| formula | case | theory | max. Ta-F bond length (adsorbate) [Å] |
|---|---|---|---|
| TaF5 adsorbed on the N(CH3)2-precovered Si-terminated TaSi2(10-12) surface (3.9 N(CH3)2/nm²) | supercell area of 1.53 nm² | rev-vdW-DF2 | 1.89 |